Computed values

Task: estimate the HSE06 ΔSCF on r²SCAN+rVV10 geometries result for a surface O atom (bonded to Si, and to Si of the adsorbate; 0.1 Å above the adsorbate-free surface's top heavy atom) beside the adsorbed product of the step O-SiMe2(NMe2)* + O3 → O-SiMe(NMe2)(OOOMe)* (earlier: SiMe2(NMe2)2 binds at O-H and loses NMe2 as HNMe2) on hydroxylated α-cristobalite SiO$_{2}$(101) (single silanols, 4.9 OH/nm²) (surface coverage 0.61 nm⁻²) (remark: its lab check passed, but had no case like this; the product may have lower forms).
Answer: BE(O 1s) relative to E$_{vac}$ of the surface prior to adsorption (single-line experimental calibration) 537.74 eV and ΔE$_{B}$(O 1s) relative to the substrate line -0.21 eV

Task: estimate the HSE06 ΔSCF on r²SCAN+rVV10 geometries result for a surface O atom (bonded to 2 Hf, and to Zr of the adsorbate; level with the adsorbate-free surface's top heavy atom) beside the adsorbed product of the step Zr(NMe2)4 → Zr(NMe2)3* + NMe2* on clean m-HfO$_{2}$($\bar{1}$11) (surface coverage 0.76 nm⁻²) (remark: its lab check passed, but had no case like this; the product may have lower forms).
Answer: BE(O 1s) relative to E$_{vac}$ of the surface prior to adsorption (single-line experimental calibration) 535.33 eV and ΔE$_{B}$(O 1s) relative to the substrate line -0.16 eV

Task: estimate the r²SCAN ΔSCF on r²SCAN+rVV10 geometries result for a surface O atom (bonded to 3 Al; accepting an H bond from O; 2.9 Å below the adsorbate-free surface's top heavy atom) beside intact adsorbed W(CO)6 on a-Al$_{2}$O$_{3}$ with OH coverage of 7.2 nm⁻² (surface coverage 0.90 nm⁻²) (remark: its lab check passed, but had no case like this; one small patch, and a learned potential made the glass; the surface is metastable, as it has a lower form; a bond of the surface opens).
Answer: BE(O 1s) relative to E$_{vac}$ of the surface prior to adsorption (single-line experimental calibration) 535.79 eV, ΔE$_{B}$(O 1s) relative to the substrate line -0.24 eV, O 1s initial-state shift vs. the substrate line -0.25 eV and O 1s final-state shift vs. the substrate line 0.01 eV

Task: estimate the r²SCAN ΔSCF on r²SCAN+rVV10 geometries result for a surface O atom (bonded to H and Zr, and to Hf of the adsorbate; 0.9 Å above the adsorbate-free surface's top heavy atom) beside intact adsorbed Hf(OMe)4 on hydroxylated m-ZrO$_{2}$($\bar{1}$11) at a bridging OH coverage of 4.5 nm⁻² (surface coverage 0.75 nm⁻²) (remark: its lab check passed, but had no case like this; a bond of the surface opens).
Answer: BE(O 1s) relative to E$_{vac}$ of the surface prior to adsorption (single-line experimental calibration) 536.30 eV, ΔE$_{B}$(O 1s) relative to the substrate line 1.64 eV, O 1s initial-state shift vs. the substrate line 0.45 eV and O 1s final-state shift vs. the substrate line 1.19 eV

Q: What does PBEsol ΔSCF on r²SCAN+rVV10 geometries give for a surface O atom (bonded to H and Zn, and to B of the adsorbate; donating an H bond to O; level with the adsorbate-free surface's top heavy atom) beside the adsorbed product of the step O-H* + BCl3 → O-BCl2* + HCl on hydroxylated wurtzite ZnO(10-10), with 3.0 terminal OH, 3.0 bridging OH and 3.0 H2O per nm² (coverage 0.75 per nm²) (remark: its lab check passed, but had no case like this; the product may have lower forms)?
A: The BE(O 1s) relative to E$_{vac}$ of the surface prior to adsorption (single-line experimental calibration) is 537.72 eV and the ΔE$_{B}$(O 1s) relative to the substrate line is 2.67 eV.